DFT results

rev-vdW-DF2 predicts that In1 Nb1 S3 [No. 11] (ε_biax = -1% in the (100) plane) has a calculated electronic band gap of 0.00 eV.
PBEsol+SOC gives Pb2FeBiO6 [Fm-3m] a density of states N(E) averaged over approximately E_F ± 0.2 eV of 0.185 states/eV per atom, a highest spin moment of any atom of 3.505 Bohr magnetons and a maximum absolute m_orb over all atomic sites of 0.031 Bohr magnetons.
PBEsol+DMFT predicts that S2 V1 [No. 136] (applied [001]–[110] shear of +3.38%) has a calculated electronic band gap of 0.00 eV.
MACE-MPA-0 (machine-learned potential) gives MgSc4Co5 [P4/mmm] an elastic tensor component C44 of 46.16 GPa, a Hill-averaged Poisson ratio of 0.296, a longitudinal wave velocity of the polycrystalline aggregate of 5.730 km s⁻¹, a transverse elastic wave velocity in the polycrystal of 3.086 km s⁻¹ and a Debye temperature Θ_D from the average sound velocity of 415.7 K.
r2SCAN predicts that Zn6S2Te3Se [P1] (at 1 GPa) has a directional harmonic mean hole mass ⟨1/m_h*⟩⁻¹ of 0.329 m₀.
PBEsol gives C4H7BrClNS2 [No. 9] a directional harmonic mean hole mass ⟨1/m_h*⟩⁻¹ of 2.331 m₀.
PET-OMAD-S (machine-learned potential) gives Be4Zn2Se5Te [P3m1] (-0.5% biaxial strain in the (0001) plane) a strain-induced change in total energy of 0.460 meV atom⁻¹ and a mean in-plane stress (negative in compression) of -0.757 GPa.
HSE06 predicts that As1 Ba1 P1 Ru2 [No. 107] has a ΔH_f of -1.00 eV/atom.
r2SCAN predicts that C1 Nb2 Si2 Y2 [No. 12] has a density of states N(E) averaged over approximately E_F ± 0.2 eV of 0.572 states/eV per atom.
EV93 gives Lu2S2Te [Immm] a calculated minimum vertical band gap of 2.479 eV.
PBEsol gives Co1 P2 Pd1 Zr4 [No. 6] a length of lattice vector a of 5.260 Å, a b lattice parameter of 3.676 Å, a cell length c of 7.467 Å, a density of 7.266 g/cc, a mean NN distance of 2.528 Å and a conventional-cell β of 110.4 degrees.
PBEsol gives As2 Cs3 Na6 O12 Sb1 [No. 23] (applied [010]–[001] shear of +1.5%) a strain-induced change in total energy of 0.212 meV atom⁻¹ and a shear stress component of 0.261 GPa.
r2SCAN predicts that Cr3 Sb2 V3 [No. 155] (10 GPa) has a volume per atom of 13.4 Å³ per atom.
r2SCAN predicts that Na3ScF6 [Fm-3m] has a ΔH_f of -3.42 eV/atom.
rMS-RPBEl gives C50H56F4N4O2 [No. 2] a directional harmonic mean hole mass ⟨1/m_h*⟩⁻¹ of 2.582 m₀.
MACE-MPA-0 (machine-learned potential) gives B2 Ho1 Ni3 [No. 191] (remark: not the ground state) an elastic tensor component C44 of 98.34 GPa, a Hill-averaged Poisson ratio of 0.271, a longitudinal wave velocity of the polycrystalline aggregate of 6.096 km s⁻¹, a transverse elastic wave velocity in the polycrystal of 3.414 km s⁻¹ and a Debye temperature Θ_D from the average sound velocity of 507.3 K.
HSE06 predicts that Cd1 Mg7 S6 Se2 [No. 156] has an effective mass of electrons of 0.27 m₀.
HSE03 gives Au2 In3 Pt1 [No. 123] a calculated electronic band gap of 0.00 eV.
LDA gives Ag2Li2TiS4 [I-42m] (+1% uniaxial strain along [001]) a calculated minimum vertical band gap of 2.100 eV.
r2SCAN predicts that Mg2Zn4Se5Te [Cm] (-1% biaxial strain in the (100) plane) has a calculated electronic band gap of 1.58 eV.
HSE06 gives Ti2Te3 [R-3] (remark: doubtful: it includes the strain energy of another functional's geometry) a ΔH_f of -0.83 eV/atom.
PET-OMat-S (machine-learned potential) gives Lu2TeS [P63/mmc] a Debye temperature Θ_D from the average sound velocity of 246.2 K.
rev-vdW-DF2 predicts that S3 W1 [No. 60] (1.5 GPa) has an effective mass of electrons of 0.35 m₀.
WC predicts that As1 Ba4 Se3 [No. 221] has a volume per atom of 35.4 Å³ per atom.
r²SCAN+D3(BJ)-ATM gives C26H16O2 [No. 14] (ε_biax = +2% in the (010) plane) a directional harmonic mean hole mass ⟨1/m_h*⟩⁻¹ of 2.175 m₀, a strain-induced change in total energy of 0.363 meV atom⁻¹ and a mean in-plane stress (negative in compression) of 0.312 GPa.
PBEsol gives As1 Cd1 Ge1 P1 [No. 24] a volume per atom of 23.5 Å³ per atom.
OFR2 gives In2B2P3As [P3m1] (remark: doubtful) a density of states N(E) averaged over approximately E_F ± 0.2 eV of 0.323 states/eV per atom.
r²SCAN+rVV10 predicts that RbCd4P2Bi [R-3m] has a calculated electronic band gap of 0.00 eV.
HSE06+D3(BJ) gives Hf2 Se7 Te1 Zr2 [No. 8] a calculated electronic band gap of 0.36 eV.
PBEsol gives I5 Li1 Na4 [No. 166] a volume per atom of 31.4 Å³ per atom.
r2SCAN gives C6 Ti1 Zr5 [No. 12] a ΔH_f of -1.03 eV/atom.
r2SCAN gives Hf1 Ni1 O6 Sr2 [No. 123] (ε_biax = -2.25% in the (110) plane) a total magnetic moment per atom of 0.00 μB/atom.